DFT results

At the r2SCAN level, the (11-21) surface plane of scandium osmium germanide (ScOsGe) [P-62m] (OsGe termination above Sc) shows a WF of 4.32 eV.
According to r2SCAN, the (001) surface plane of calcium chromium phosphide (CaCr2P2) [I4/mmm] (half a plane of Ca termination above P) has a WF of 2.41 eV.
According to r2SCAN, the (100) surface of Y14ScIn [P4/mmm] (ending in 4 Y over Y3Sc) has a WF of 3.02 eV.
At the r2SCAN level, the (100) surface plane of Y-Co-Ga compound YCoGa5 [P4/mmm] (half a plane of Ga termination above YCoGa2) shows a WF of 4.36 eV.